First-principles data

r2SCAN with HSE06 band edges predicts that Moᵢ in tetragonal PTO (remark: further charges may be stable) has an ε(5+/6+) − Ev of 0.80 eV, an Ec − ε(5+/6+) of 2.26 eV, an ε(4+/5+) − Ev of 0.89 eV, an Ec − ε(4+/5+) of 2.17 eV, an ε(2+/4+) − Ev of 1.74 eV and an Ec − ε(2+/4+) of 1.32 eV.
DFT-r2SCAN predicts that neutral V_{Zr} in Zr₅Sn₃O (P6₃/mcm, hexagonal) (under Zr-rich growth conditions, lattice site 4d (1/3, 2/3, 0)) has a formation energy of 1.9 eV.
DFT-r2SCAN gives the (101̄1) surface of GdH₃ (gadolinium trihydride) (P6₃/mmc, hexagonal) (outermost layer Gd, subsurface 2 H) a μ_loc (topmost Gd atoms) of 6.77 Bohr magnetons.
DFT-HSE06 gives Be on Ga's site next to P on N's site in wurtzite GaN (P63mc) (remark: Be_Ga–P_N(+5) can rearrange into a lower defect; Be_Ga–P_N(+5) has rearranged away from the named sites; Be_Ga–P_N(+5) may not be converged; Be_Ga–P_N can rearrange into a lower defect; shallow levels aren't counted) a highest stable charge state q_max of 5 e.
DFT-r2SCAN predicts that the MoZn₇ (110) surface (Fm3̄m, cubic) (outermost layer half a plane of Zn, subsurface MoZn₃) has an out-of-plane displacement of outer zinc atoms (positive away from the slab centre) of -0.16 Å.
DFT-HSE06 gives V_{In} in InGaS₃ (Cmc2₁, orthorhombic) (remark: further charges may be stable) an ε(+/3+) − Ev of 0.34 eV, an Ec − ε(+/3+) of 2.43 eV, an ε(−/+) − Ev of 1.43 eV, an Ec − ε(−/+) of 1.34 eV, an ε(3−/−) − Ev of 1.87 eV and an Ec − ε(3−/−) of 0.90 eV.
r2SCAN+rVV10 with HSE06 band edges predicts that V_{Se} in Ge₂SeS (Pmc2₁, orthorhombic) has an ε(+/2+) − Ev of 0.38 eV, an Ec − ε(+/2+) of 1.17 eV, an ε(0/+) − Ev of 0.38 eV and an Ec − ε(0/+) of 1.17 eV.
DFT-HSE06 gives La_{Ba} in Na₂Ba₂UO₂S₄ (P1̄, triclinic) (remark: further charges may be stable) an ε(0/+) − Ev of 1.29 eV and an Ec − ε(0/+) of 1.27 eV.
DFT-r2SCAN gives the LaNiCuSi₂ (100) surface (P4/nmm, tetragonal) (outermost layer LaNiCuSi₂, subsurface LaNiCuSi₂) a γ_surf of 1.5 J/m².
DFT-r2SCAN gives Si on Al's site next to Zr on Al's site in alpha-Al2O3 (R-3c) a metastable ε(+/2+) − Ev of 4.84 eV, a metastable ε(0/+) − Ev of 4.39 eV, a metastable ε(−/0) − Ev of 6.66 eV and a metastable ε(2−/−) − Ev of 6.59 eV.
DFT-r2SCAN predicts that a random alloy of YMg0.733Zn0.267 (Pm-3m) has an average yttrium–magnesium nearest-neighbour (NN) separation of 3.28 Å and an average yttrium–zinc nearest-neighbour (NN) separation of 3.17 Å.
DFT-HSE06 gives N_{Te} in Cu₂MgSnTe₄ (I4̄2m, tetragonal) an ε(−/0) − Ev of 0.06 eV and an Ec − ε(−/0) of 0.88 eV.
DFT-HSE06 gives the Sn_{Si}-S_{Si} complex in diamond cubic silicon (Fd3̄m, cubic) a defect magnetic moment μ in the q = +2 state of 0 Bohr magnetons, a defect magnetic moment μ in the q = +1 state of 1 Bohr magnetons and a defect magnetic moment μ in the q = 0 state of 0 Bohr magnetons.
r2SCAN with HSE06 band edges predicts that Mg_{Ho} in PrHo₃S₆ (P2₁/m, monoclinic) (on the 2e position, fractional coordinates 0.16, 0.25, 0.59) (remark: further charges may be stable; 4f levels left out) has an ε(−/+) − Ev of 0.18 eV and an Ec − ε(−/+) of 1.61 eV.
r2SCAN on a learned potential's paths predicts that migration of the silicon interstitial in C40 niobium disilicide (P6₂22, hexagonal) (path: the easiest) has an Em of 0.53 eV.
PBE0 predicts that S on O's site in alpha-quartz GeO2 (P3121) (remark: the host may rearrange around S_O(+2)) has an ε(+/2+) − Ev of 1.64 eV.
r2SCAN+rVV10 gives the (100) surface of Bi(HSeO3)(SeO3) (Cmc21) (ending in 2 O over BiHSe2O2) an energy of the lowest unoccupied surface state below the CBM of 0.25 eV and a mean tensile surface stress (τ11 + τ22)/2 of 0.3 N/m.
DFT-HSE06 predicts that the Ba₆SnNb₄O₁₈ (101̄7) surface (R3̄m, rhombohedral) (outermost layer half a plane of O, subsurface NbO₂, 2 O and Nb, from the bulk band edges) has a conduction band minimum below the vacuum level of 1.6 eV.
DFT-HSE06 gives the BaYAgSe₂S (011) surface (Cmcm, orthorhombic) (outermost layer Ag, subsurface Se, from the bulk band edges) an ionization potential of 5.7 eV.
DFT-r2SCAN predicts that the (001) surface of SrRuO₃ (SRO) (C222₁, orthorhombic) (outermost layer half a plane of SrO, subsurface O and Ru) has an out-of-plane displacement of outer oxygen atoms (positive away from the slab centre) of 0.22 Å and an out-of-plane displacement of outer strontium atoms (positive away from the slab centre) of 0.03 Å.
r2SCAN+rVV10 with HSE06 band edges predicts that V_{Ga} in CuAu-ordered Ga₂SbAs (remark: further charges may be stable) has a no. of unpaired e⁻ (charge +1) of 0.00, a no. of unpaired e⁻ (charge -1) of 0.00 and a no. of unpaired e⁻ (charge -2) of 1.
DFT-HSE06 gives the LaAu₂(SO₄)₄ (101̄) surface (C2/m, monoclinic) (outermost layer 2 O, subsurface 2 O, 2 O and 2 S, from the bulk band edges) a conduction band minimum below the vacuum level of 6.0 eV.
r2SCAN+rVV10 predicts that the (103) surface of TeF4 (P212121) (ending in half a plane of F over F (out of TeF3), half a plane of Te2F2, TeF2 (out of TeF3), 2 F, 2 F, half a plane of F and 2 F, from the bulk band edges) has an ionization potential of 8.5 eV.
DFT-r2SCAN gives the Mg₂Ni₃Rh (101̄1) surface (R3̄m, rhombohedral) (outermost layer half a plane of Ni, subsurface Mg) an E_vac − EF of 3.5 eV.
r2SCAN with HSE06 band edges predicts that V_{O} in HgCd₂O₃ (R3̄m, rhombohedral) (3b lattice site, (x, y, z) = (0, 0, 0.5), host decomposition phases as chemical reservoirs) (remark: further charges may be stable) has a defect formation energy E^f for a mid-gap Fermi level of 0.29 eV.
r2SCAN+rVV10 with HSE06 band edges gives terbium replacing silver in AgCsHfTe3 (#11) (in the growth that favours it most) (remark: further charges may be stable) a formation energy in the +2 charge state with the Fermi level at the valence band maximum of 1.17 eV and a formation energy in the +1 charge state with the Fermi level at the valence band maximum of 1.54 eV.
DFT-HSE06 gives migration of the silver interstitial in bulk 2H-tungsten disulphide (P6₃/mmc, hexagonal) (q = +1) a migration barrier in the (0 0 1) plane of 0.48 eV.
r2SCAN with HSE06 band edges gives Alᵢ in rock-salt aluminum nitride (growth conditions giving the lowest defect formation energy) (remark: further charges may be stable) a defect formation energy E^f for a mid-gap Fermi level of 11.99 eV.
DFT-r2SCAN gives the (111) surface of Ru2CrGe (Fm-3m) (ending in half a plane of Ge over Ru) an E_vac − EF of 4.5 eV.
DFT-r2SCAN predicts that Ga at infinite dilution in Sn₃Ge (P4̄m2, tetragonal) (remark: it replaces Ge; with a chemical potential of 0.0 eV for the replaced atom) has an enthalpy of solution from the pure element of -0.12 eV.
DFT-HSE06 gives PaOTeI (R3m, rhombohedral) a calculated monolayer bandgap Eg of 0.88 eV.
r2SCAN with HSE06 band edges predicts that B vacancy in Pr2MoB2O9 (P-1) (site 2i at 0.24 0.75 0.84) (remark: further charges may be stable) has a no. of unpaired e⁻ (charge +2) of 1, a no. of unpaired e⁻ (charge +1) of 0.00, a no. of unpaired e⁻ (charge -1) of 0.00 and a no. of unpaired e⁻ (charge -3) of 0.00.